DFT results

trigonal ScGa2F9 (P-3m1, no. 164) by G0W0+BSE → binding energy Eb of the lowest-energy direct exciton 2.023 eV, first bright exciton energy EX 9.105 eV, n_BSE(589 nm) 1.423
monoclinic Bi2Sb2As3P (Cm, no. 8) by PBEsol → mean atomic volume 25.7 Å³ per atom
(11-20) trigonal BaYPt2P2 surface (P-3m1, no. 164), 4.1 Å thick film by HSE06 (remark: doubtful) → DOS near EF (about ±0.2 eV) 0.338 states/eV per atom
VHf2TaC4 (R-3m), (11-20) surface, 7.9 Å film by r2SCAN → mean NN distance 2.107 Å, vertical distance between the film's topmost and bottommost nuclei 6.379 Å, minimum atomic pair distance r_min 1.932 Å
Tl3AsSe3 (R3m), (11-20) surface, 9.8 Å film by r2SCAN → surface formation energy 0.24 J m-2
(11-20) trigonal TiTa2Mo6 surface (P-31m, no. 162), 7.7 Å thick film by HSE06 → workfunction 4.07 eV
(010) orthorhombic NiBi3 surface (Pnma, no. 62), 8.2 Å thick film by LDA → workfunction 4.42 eV
Ni2Sn2Sb (P21/m) by r2SCAN → minimum atomic pair distance r_min 2.564 Å
Sr3SeTe2 (Immm), (010) surface, 13.0 Å film by HSEsol → VBM depth below vacuum 4.93 eV
hexagonal LiCdBO3 (P-6, no. 174), substitutional gallium on the cadmium site (Ga_Cd), on 1 of 6 sublattice sites by HSE06 → theoretical largest eigenvalue gap in the neighborhood of the Fermi level 3.391 eV, theoretical occupied-unoccupied gap 0.000 eV
SrAg2GaSn (Imm2), neutral Ag-on-Ga antisite, 25-atom cell by PBEsol → DOS near EF (about ±0.4 eV) 0.431 states/eV per atom
rhombohedral Zn2Cr3GaSe8 (R-3m, no. 166), neutral zinc monovacancy (V_Zn), 28 atoms per supercell by PBEsol (remark: not the ground state; doubtful: the moment doesn't fit the electron count, so bands are partly filled on this k-mesh) → net μ_spin per cell 16.2 Bohr magnetons, maximum spin magnetic moment on a single atom 2.787 Bohr magnetons
SnTeS4, sheet by r2SCAN → electron affinity 5.10 eV
Ga2S2Te (I41md), Pd substituting for Ga, 1 in 12 by r2SCAN → net μ_spin per cell 1.001 Bohr magnetons, maximum spin magnetic moment on a single atom 0.370 Bohr magnetons
scheelite-type BaMoO4 (I41/a), Mn substituting for Mo, 1 in 4 by PBEsol → substitution energy E_sub 3.16 eV
tetragonal Ga4AlSb5 (I-4m2, no. 119), neutral antimony-on-aluminum antisite defect (Sb_Al), 50-atom cell, μi = μi(pure element) by LDA (remark: doubtful: it includes the strain energy of another functional's geometry) → E_f 1.57 eV
trigonal Ga5AlP5As (P3m1, no. 156) by HSE06 → theoretical largest eigenvalue gap in the neighborhood of the Fermi level 1.873 eV, theoretical occupied-unoccupied gap 1.873 eV
orthorhombic Sc4TaS2 (Cmcm, no. 63) by PBEsol → enthalpy of formation -0.91 eV/atom
hexagonal RbAmCO5 (P63/mmc, no. 194), substitutional tungsten on the americium site (W_Am), on 1 of 6 sublattice sites by rMS-RPBEl (remark: doubtful: it includes the strain energy of another functional's geometry) → substitution energy E_sub 4.80 eV
TaWN (P3m1) by vdW-DF (remark: doubtful: it includes the strain energy of another functional's geometry) → enthalpy of formation -0.39 eV/atom
triclinic Hf2TaSe3Te3 (P1, no. 1) by HSE06+D3(BJ) → DOS near EF (about ±0.4 eV) 0.307 states/eV per atom
orthorhombic Ti2TaMoAl8 (Pmm2, no. 25), substitutional iron on the aluminum site (Fe_Al) (site 3 of 8), on 1 of 16 sublattice sites by HSE06 (remark: doubtful: it includes the strain energy of another functional's geometry) → substitution energy E_sub 0.29 eV
tetragonal Ti3IrRh2 (P4/mmm, no. 123) by r2SCAN → a 2.941 Å, length of lattice vector c 10.24 Å, crystal density 10.15 g cm⁻³, mean NN distance 2.678 Å, minimum atomic pair distance r_min 2.666 Å
tetragonal Rh2NiAl (P4/mmm, no. 123), neutral interstitial nitrogen atom (N_i), 32 atoms per supercell by AM05 → DOS near EF (about ±0.4 eV) 0.944 states/eV per atom